Computed values

According to HSE, N on the O site adjacent to an interstitial F atom in monoclinic zirconium oxide (P21/c) (charge -1, spin 1/2, on the O site with 3 Zr at a mean 2.09 Å, about C1 symmetry, nucleus: Zr with 6 O at 2.07 to 2.35 Å, 1 N at 2.13 Å and 1 F at 2.54 Å, 2.13 Å from the atom with the most spin) (remark: this charge is never the stable one) has an e²qQ/h (⁹¹Zr) of -49.2 MHz, an EFG asymmetry (V_xx − V_yy)/V_zz of 0.73, a N↑ − N↓ in the atom's Voronoi cell of -0.003 electrons, a l = 1 component of the spin population in the atom's PAW sphere of 0.001 electrons, a d contribution to the site's PAW-sphere spin magnetisation of -0.005 electrons and a f-projected spin magnetization within the atom's PAW sphere of 0.001 electrons. According to DD-PBE0 on HSE06 geometries, Sc on the Hf site adjacent to W on the Hf site in ordered Hf0.5Zr0.5O2 (Pc) (polar orthorhombic phase, Hf and Zr in alternate (001) planes, charge 0, spin 1/2, about C1 symmetry, nucleus: Zr with 7 O at 2.03 to 2.25 Å, 3.47 Å from the atom with the most spin) (remark: not checked against measurements) has an e²qQ/h (⁹¹Zr) of 21.6 MHz.